K2LiAlH6 (space group Fm-3m), -0.8% biaxial strain in the (001) plane | PBEsol | energy relative to the unstrained cell: 0.290 meV/atom | mean in-plane stress, positive in tension: -0.515 GPa
orthorhombic Si2CGe (space group No. 25), -2.25% uniaxial strain along [010] | optPBE-vdW (remark: doubtful) | energy relative to the unstrained cell: 4.761 meV/atom
alpha-cristobalite SiO2, +2% biaxial strain in the (110) plane, other dimensions held | BEEF-vdW | energy relative to the unstrained cell: 1.070 meV/atom | mean in-plane stress, positive in tension: 0.997 GPa
monoclinic CdLiNaO2 (space group No. 12), +0.75% biaxial strain in the (001) plane | PBEsol | energy relative to the unstrained cell: 0.544 meV/atom | mean in-plane stress, positive in tension: 0.882 GPa
hexagonal diamond Si (space group No. 194), +1.5% biaxial strain in the (0001) plane | rMS-RPBEl | energy relative to the unstrained cell: 6.539 meV/atom | mean in-plane stress, positive in tension: 3.355 GPa
rhombohedral ordered Sr0.5Ca0.5BiO3 (space group No. 146), -1.5% biaxial strain in the (10-10) plane | rev-vdW-DF2 | energy relative to the unstrained cell: 2.932 meV/atom | mean in-plane stress, positive in tension: -1.977 GPa
rhombohedral ordered Cd0.5Zn0.5Te (space group No. 160), +4.5% shear strain between [1-100] and [0001] | LDA | energy relative to the unstrained cell: 2.830 meV/atom | shear stress: 0.651 GPa
monoclinic BiYK2S4 (space group No. 10), +2.25% uniaxial strain along [100] | LDA | energy relative to the unstrained cell: 2.994 meV/atom | uniaxial stress, positive in tension: 1.716 GPa
cubic PbZrBa2O6 (space group No. 225), -0.5% uniaxial strain along [111] | r2SCAN | energy relative to the unstrained cell: 0.235 meV/atom | uniaxial stress, positive in tension: -0.992 GPa
orthorhombic SnAlMn (space group No. 62), -1.6% biaxial strain in the (001) plane | r2SCAN | energy relative to the unstrained cell: 4.518 meV/atom | mean in-plane stress, positive in tension: -3.021 GPa
hexagonal RbBrF2 (space group No. 194), +1.5% shear strain between [0001] and [1-100] | LDA | energy relative to the unstrained cell: -0.040 meV/atom | shear stress: -0.041 GPa
hexagonal Ag3CuTi2 (space group No. 187), +1.5% biaxial strain in the (11-20) plane | EAM (force field) | energy relative to the unstrained cell: 3.763 meV/atom | mean in-plane stress, positive in tension: 2.249 GPa
hexagonal Ti3Zr3Ge2As (space group No. 189), +1% biaxial strain in the (0001) plane | PET-MAD-S 1.6 (machine-learned potential) | energy relative to the unstrained cell: 2.053 meV/atom | mean in-plane stress, positive in tension: 1.769 GPa
hexagonal ZnSrOTe (space group No. 186), -1.5% biaxial strain in the (10-10) plane | r2SCAN | energy relative to the unstrained cell: 3.077 meV/atom | mean in-plane stress, positive in tension: -1.429 GPa
trigonal ordered Hf0.2Zr0.8S0.6Se1.4 (space group No. 156), +3% uniaxial strain along [11-20], other dimensions held | r2SCAN+rVV10 | energy relative to the unstrained cell: 8.349 meV/atom | uniaxial stress, positive in tension: 3.505 GPa
trigonal Ta2SrBa3O9 (space group No. 164), +2.4% biaxial strain in the (10-10) plane | PET-OMat-S (machine-learned potential) | energy relative to the unstrained cell: 8.665 meV/atom | mean in-plane stress, positive in tension: 3.460 GPa